1. CrGeTe3, 2D form, under an in-plane biaxial strain of +2.4%: r²SCAN largest single-site spin moment (m_max) 3.001 Bohr magnetons
2. RbScCo2F10 in Pmma: r²SCAN largest single-site spin moment (m_max) 3.170 Bohr magnetons